DFT results

monoclinic La6GeTe5 (010) surface (No. 12), t_film = 6.7 Å / PBEsol / electron work function 2.95 eV
Cu3Sn, (0001)-oriented film, t ≈ 8 Å, outermost Sn atoms replaced with Sb / PBEsol / electron work function 4.46 eV
AuNiBi2 (P-3m1), (10-10) surface, 3.8 Å film / HSEsol+SOC (remark: doubtful) / electron work function 4.35 eV
orthorhombic TiRh (010) surface (No. 63), t_film = 9.3 Å / PBEsol / electron work function 4.25 eV